Calculated properties

Q: What does r²SCAN give for a Ga atom (bonded to 4 O; 3.72 Å from the defect) at interstitial H (charge -1; as H on metal; nearest metals Zn at 1.6 Å, Zn at 1.8 Å, In at 2.7 Å, In at 2.7 Å and Zn at 3.2 Å) in amorphous InGaZnO4 (remark: such values missed their lab check; a learned potential made the glass; usually not the lowest form at this charge; includes a lasting rearrangement of the glass)?
A: The gallium-71 quadrupolar coupling C_Q is -16.8 MHz and the electric field gradient asymmetry parameter is 0.72.

Task: estimate the r2SCAN with semicore states result for a Ga atom (bonded to 4 O at 1.82 to 1.85 Å) in amorphous Ga2O3 (quenched structure 3, no defects) (remark: such values missed their lab check; a learned potential made the glass; the sign means little, as η is near 1).
Answer: gallium-71 quadrupolar coupling C_Q -3.3 MHz

Task: estimate the HSE06 on r2SCAN geometries result for a Ga atom (bonded to 5 O; 3.75 Å from the defect) at an O vacancy (charge +2; the missing O was bonded to 2 In and 1 Ga; nearest metals Ga at 2.1 Å, In at 2.4 Å, In at 2.7 Å, Ga at 3.0 Å and Ga at 3.4 Å) in amorphous In-Ga oxide (In:Ga = 1:2) (remark: such values missed their lab check; a learned potential made the glass).
Answer: gallium-71 quadrupolar coupling C_Q 23.7 MHz

Q: What does HSE06 on r2SCAN geometries give for a Ga atom (neighbours O at 1.81, 1.81, 1.85 and 1.94 Å; nearest metal Ga at 2.99 Å; 1.97 Å from the defect) at an O vacancy (charge +2; the missing O was bonded to 2 In and 1 Ga; nearest metals Ga at 2.0 Å, Ga at 2.4 Å, In at 2.4 Å, In at 3.0 Å and Ga at 3.0 Å) in amorphous indium gallium zinc oxide with an atomic ratio of In:Ga:Zn = 1:3:2 (remark: such values missed their lab check; a learned potential made the glass; includes a lasting rearrangement of the glass)?
A: The gallium-71 quadrupolar coupling C_Q is 19.4 MHz and the electric field gradient asymmetry parameter is 0.33.

Q: What does r²SCAN give for a Ga atom (bonded to 4 O; 3.36 Å from the defect) at an O vacancy holding two H (charge +2; as one H on metal and a hydroxyl; the missing O was bonded to 1 Ga and 3 Zn; nearest metals Ga at 1.9 Å, Zn at 1.9 Å, Zn at 2.1 Å, Zn at 2.8 Å and Zn at 3.3 Å) in amorphous Ga-Zn oxide (Ga:Zn = 1:2) (remark: such values missed their lab check; a learned potential made the glass)?
A: The gallium-71 quadrupolar coupling C_Q is -7.9 MHz and the electric field gradient asymmetry parameter is 0.65.

Task: estimate the LAK on r2SCAN geometries result for a Ga atom (bonded to 4 O; 2.23 Å from the defect) at interstitial H (charge -1; as H on metal; nearest metals In at 1.8 Å, Ga at 2.2 Å, Ga at 2.7 Å, Zn at 3.1 Å and In at 3.1 Å) in amorphous indium gallium zinc oxide with an atomic ratio of In:Ga:Zn = 1:2:1 (remark: such values missed their lab check; a learned potential made the glass; usually not the lowest form at this charge).
Answer: gallium-71 quadrupolar coupling C_Q 17.8 MHz

Task: estimate the r²SCAN result for a Ga atom (bonded to 4 O; 3.60 Å from the defect) at an O vacancy (charge 0; the missing O was bonded to 3 Ga; nearest metals Ga at 1.4 Å, Ga at 1.6 Å, Ga at 2.1 Å, Ga at 2.8 Å and Ga at 3.4 Å) in amorphous indium gallium zinc oxide with an atomic ratio of In:Ga:Zn = 1:4:1 (remark: such values missed their lab check; a learned potential made the glass).
Answer: gallium-71 quadrupolar coupling C_Q -17.0 MHz and electric field gradient asymmetry parameter 0.63